Simulation summary

An O atom (bonded to 3 Ga; 3.98 Å from the defect) at an O vacancy holding two H (charge 0; as two H on metals; the missing O was bonded to 3 Ga; nearest metals Ga at 1.9 Å, Ga at 2.3 Å, Ga at 2.7 Å, Ga at 3.0 Å and Ga at 3.3 Å) in amorphous InGaO_x (In/Ga = 1/2) was studied in LAK on r2SCAN geometries (remark: such values missed their lab check; a learned potential made the glass; includes a lasting rearrangement of the glass), where its nuclear quadrupole coupling constant C_Q of ¹⁷O equals 4.46 MHz.
An O atom (bonded to 2 Ga and 2 Zn; 2.88 Å from the defect) at an O vacancy (charge 0; the missing O was bonded to 2 Ga and 1 Zn; nearest metals Ga at 1.5 Å, Ga at 1.7 Å, Zn at 2.5 Å, Ga at 3.5 Å and Ga at 3.8 Å) in amorphous GaZnO_x (Ga/Zn = 1/1) was studied in LAK on r2SCAN geometries (remark: such values missed their lab check; a learned potential made the glass), where its nuclear quadrupole coupling constant C_Q of ¹⁷O equals 2.44 MHz.
An O atom (bonded to 3 In and 1 Zn; 3.16 Å from the defect) at interstitial H (charge -1; as H on metal; nearest metals Zn at 1.6 Å, In at 2.3 Å, In at 2.6 Å, Zn at 3.7 Å and Ga at 3.7 Å) in amorphous In-Ga-Zn oxide (In:Ga:Zn = 3:1:1) was studied in HSE06 on r2SCAN geometries (remark: such values missed their lab check; a learned potential made the glass; usually not the lowest form at this charge; includes a lasting rearrangement of the glass), where its nuclear quadrupole coupling constant C_Q of ¹⁷O equals 0.97 MHz.
An O atom (bonded to 1 In and 2 Ga; 2.75 Å from the defect) at an O vacancy holding one H (charge -1; as H on metal; the missing O was bonded to 2 In, 1 Ga and 1 Zn; nearest metals In at 1.7 Å, Zn at 2.2 Å, Ga at 2.3 Å, In at 3.1 Å and Ga at 3.4 Å) in amorphous In-Ga-Zn oxide (In:Ga:Zn = 2:3:1) was studied in HSE06 on r2SCAN geometries (remark: such values missed their lab check; a learned potential made the glass; it may ionize in a larger cell; metals trap two of the electrons, and in HSE06 such forms are almost never as stable as charge +1), where its nuclear quadrupole coupling constant C_Q of ¹⁷O equals 5.37 MHz.
Within r2SCAN meta-GGA, an O atom (bonded to 1 In and 2 Ga at 1.80 to 2.07 Å) in amorphous In-Ga oxide (In:Ga = 1:5) (defect-free, quenched sample 8) (remark: such values missed their lab check; a learned potential made the glass) is found to have a nuclear quadrupole coupling constant C_Q of ¹⁷O of 4.97 MHz and a η (EFG) of 0.36.
Within LAK on r2SCAN geometries, an O atom (bonded to 4 In; 3.90 Å from the defect) at interstitial H (charge -1; as a hydroxyl; nearest metals In at 2.5 Å, In at 2.5 Å, In at 2.6 Å, In at 2.8 Å and In at 3.2 Å) in amorphous In-Ga oxide (In:Ga = 3:1) (remark: such values missed their lab check; a learned potential made the glass; metals trap two of the electrons, and in HSE06 such forms are almost never as stable as charge +1; includes a lasting rearrangement of the glass) is found to have a nuclear quadrupole coupling constant C_Q of ¹⁷O of 1.86 MHz.
Within r2SCAN meta-GGA, an O atom (bonded to 4 Zn; 3.60 Å from the defect) at interstitial H (charge -1; as a hydroxyl; nearest metals Zn at 2.5 Å, Zn at 2.5 Å, Zn at 2.6 Å, Zn at 2.6 Å and Zn at 2.9 Å) in amorphous GaZnO_x (Ga/Zn = 1/5) (remark: such values missed their lab check; a learned potential made the glass; it may ionize in a larger cell; metals trap two of the electrons, and in HSE06 such forms are almost never as stable as charge +1; includes a lasting rearrangement of the glass) is found to have a nuclear quadrupole coupling constant C_Q of ¹⁷O of -2.35 MHz and a η (EFG) of 0.20.
An O atom (bonded to 2 In and 2 Zn at 2.01 to 2.20 Å) in amorphous In-Ga-Zn oxide (In:Ga:Zn = 10:1:1) (defect-free, quenched sample 6) was studied in r2SCAN meta-GGA (remark: such values missed their lab check; a learned potential made the glass; the sign means little, as η is near 1), where its nuclear quadrupole coupling constant C_Q of ¹⁷O equals -2.53 MHz and its η (EFG) equals 1.
An O atom (bonded to 1 Ga and 2 Zn; 4.00 Å from the defect) at interstitial H (charge +1; as a hydroxyl; nearest metals Zn at 2.4 Å, Zn at 2.4 Å, Zn at 2.5 Å, Ga at 2.6 Å and Zn at 2.6 Å) in a-In–Ga–Zn–O with cation ratio In:Ga:Zn = 1:3:6 was studied in HSE06 on r2SCAN geometries (remark: such values missed their lab check; a learned potential made the glass), where its nuclear quadrupole coupling constant C_Q of ¹⁷O equals 3.41 MHz.
Within HSE06 on r2SCAN geometries, an O atom (bonded to 2 In and 2 Ga; 3.54 Å from the defect) at interstitial H (charge -1; as a hydroxyl; nearest metals Ga at 2.4 Å, Ga at 2.6 Å, Ga at 2.6 Å, In at 2.7 Å and In at 3.4 Å) in amorphous InGaO_x (In/Ga = 1/1) (remark: such values missed their lab check; a learned potential made the glass; metals trap two of the electrons, and in HSE06 such forms are almost never as stable as charge +1) is found to have a nuclear quadrupole coupling constant C_Q of ¹⁷O of 1.23 MHz.
Within r2SCAN meta-GGA, an O atom (bonded to 1 In, 1 Ga and 1 Zn at 1.81 to 2.02 Å) in a-In–Ga–Zn–O with cation ratio In:Ga:Zn = 1:1:2 (quenched sample no. 8, free of defects) (remark: such values missed their lab check; a learned potential made the glass) is found to have a nuclear quadrupole coupling constant C_Q of ¹⁷O of 5.34 MHz and a η (EFG) of 0.70.
Within HSE06 on r2SCAN geometries, an O atom (bonded to 3 Ga and 1 Zn at 1.88 to 2.16 Å) in amorphous GaZnO_x (Ga/Zn = 5/1) (quenched sample no. 4, free of defects) (remark: such values missed their lab check; a learned potential made the glass) is found to have a nuclear quadrupole coupling constant C_Q of ¹⁷O of 2.45 MHz.
Within LAK on r2SCAN geometries, an O atom (neighbours Ga at 1.83 Å (which has 4 O), Ga at 1.90 Å (5 O), Zn at 2.02 Å (3 O); 3.66 Å from the defect) at an O vacancy holding one H (charge -1; as H on metal; the missing O was bonded to 1 In, 1 Ga and 1 Zn; nearest metals Ga at 1.8 Å, Zn at 2.1 Å, In at 2.6 Å, Zn at 3.0 Å and Ga at 3.2 Å) in a-In–Ga–Zn–O with cation ratio In:Ga:Zn = 1:2:1 (remark: such values missed their lab check; a learned potential made the glass; it may ionize in a larger cell; metals trap two of the electrons, and in HSE06 such forms are almost never as stable as charge +1; the sign means little, as η is near 1) is found to have a nuclear quadrupole coupling constant C_Q of ¹⁷O of -3.66 MHz and a η (EFG) of 0.89.
An O atom (bonded to 2 In and 2 Zn; 3.12 Å from the defect) at interstitial H (charge +1; as a hydroxyl; nearest metals Zn at 2.2 Å, Zn at 2.5 Å, In at 2.7 Å, In at 2.8 Å and Zn at 2.8 Å) in amorphous InZnO_x (In/Zn = 1/3) was studied in r2SCAN meta-GGA (remark: such values missed their lab check; a learned potential made the glass), where its nuclear quadrupole coupling constant C_Q of ¹⁷O equals 1.56 MHz and its η (EFG) equals 0.63.
An O atom (bonded to 1 In, 1 Ga and 2 Zn; 2.97 Å from the defect) at an O vacancy (charge 0; the missing O was bonded to 1 In, 1 Ga and 1 Zn; nearest metals Ga at 1.7 Å, Zn at 1.9 Å, In at 2.4 Å, Zn at 3.0 Å and Zn at 3.5 Å) in amorphous In-Ga-Zn oxide (In:Ga:Zn = 4:2:3) was studied in LAK on r2SCAN geometries (remark: such values missed their lab check; a learned potential made the glass), where its nuclear quadrupole coupling constant C_Q of ¹⁷O equals 2.69 MHz.
Within HSE06 on r2SCAN geometries, an O atom (bonded to 3 In and 1 Ga at 1.86 to 2.39 Å) in amorphous In-Ga-Zn oxide (In:Ga:Zn = 5:1:3) (defect-free, quenched sample 6) (remark: such values missed their lab check; a learned potential made the glass) is found to have a nuclear quadrupole coupling constant C_Q of ¹⁷O of 4.67 MHz.
An O atom (bonded to 3 In and 1 Zn; 2.92 Å from the defect) at an O vacancy with one H 2.8 Å away (charge -1; as H on metal; the missing O was bonded to 2 In and 1 Zn; the metals nearest to the vacant site are In at 1.8 Å, Zn at 1.9 Å, In at 2.5 Å, Zn at 2.7 Å and In at 3.6 Å) in amorphous InZnO_x (In/Zn = 5/1) was studied in HSE06 on r2SCAN geometries (remark: such values missed their lab check; a learned potential made the glass; it may ionize in a larger cell; metals trap two of the electrons, and in HSE06 such forms are almost never as stable as charge +1), where its nuclear quadrupole coupling constant C_Q of ¹⁷O equals -2.70 MHz.
Within r2SCAN meta-GGA, an O atom (bonded to 3 In and 1 Zn; 2.86 Å from the defect) at an O vacancy holding one H (charge +1; as H on metal; the missing O was bonded to 2 In, 1 Ga and 1 Zn; nearest metals In at 2.0 Å, In at 2.1 Å, Ga at 2.7 Å, Zn at 2.9 Å and Zn at 3.0 Å) in a-In–Ga–Zn–O with cation ratio In:Ga:Zn = 3:2:1 (remark: such values missed their lab check; a learned potential made the glass; the sign means little, as η is near 1) is found to have a nuclear quadrupole coupling constant C_Q of ¹⁷O of 3.05 MHz and a η (EFG) of 0.94.
Within HSE06 on r2SCAN geometries, an O atom (bonded to 1 In and 3 Zn; 3.97 Å from the defect) at interstitial H (charge +1; as a hydroxyl; nearest metals Zn at 2.4 Å, Ga at 2.6 Å, Zn at 2.6 Å, Zn at 2.7 Å and In at 2.8 Å) in amorphous In-Ga-Zn oxide (In:Ga:Zn = 5:1:6) (remark: such values missed their lab check; a learned potential made the glass) is found to have a nuclear quadrupole coupling constant C_Q of ¹⁷O of -2.41 MHz.
Within HSE06 on r2SCAN geometries, an O atom (bonded to 3 Ga and 1 Zn at 1.85 to 2.07 Å) in a-In–Ga–Zn–O with cation ratio In:Ga:Zn = 1:4:1 (quenched sample no. 7, free of defects) (remark: such values missed their lab check; a learned potential made the glass) is found to have a nuclear quadrupole coupling constant C_Q of ¹⁷O of -2.44 MHz.
Within HSE06 on r2SCAN geometries, an O atom (bonded to 2 Ga and 1 Zn; 3.64 Å from the defect) at an O vacancy holding two H (charge +2; as one H on metal and a hydroxyl; the missing O was bonded to 2 Ga and 1 Zn; nearest metals Ga at 1.7 Å, Zn at 2.0 Å, Ga at 2.5 Å, Zn at 2.9 Å and Ga at 3.1 Å) in amorphous GaZnO_x (Ga/Zn = 2/1) (remark: such values missed their lab check; a learned potential made the glass; includes a lasting rearrangement of the glass) is found to have a nuclear quadrupole coupling constant C_Q of ¹⁷O of 5.79 MHz.
An O atom (bonded to 1 Ga and 3 Zn at 1.91 to 2.06 Å) in amorphous GaZnO_x (Ga/Zn = 1/2) (quenched sample no. 6, free of defects) was studied in HSE06 on r2SCAN geometries (remark: such values missed their lab check; a learned potential made the glass; the sign means little, as η is near 1), where its nuclear quadrupole coupling constant C_Q of ¹⁷O equals -1.68 MHz.
An O atom (bonded to 4 In at 2.12 to 2.55 Å) in amorphous In₂O₃ (quenched sample no. 5, free of defects) was studied in r2SCAN meta-GGA (remark: such values missed their lab check; a learned potential made the glass), where its nuclear quadrupole coupling constant C_Q of ¹⁷O equals -1.76 MHz and its η (EFG) equals 0.31.
Within r2SCAN meta-GGA, an O atom (bonded to 2 In and 2 Zn at 1.98 to 2.35 Å) in a-In–Ga–Zn–O with cation ratio In:Ga:Zn = 2:1:3 (quenched sample no. 7, free of defects) (remark: such values missed their lab check; a learned potential made the glass) is found to have a nuclear quadrupole coupling constant C_Q of ¹⁷O of 2.22 MHz and a η (EFG) of 0.65.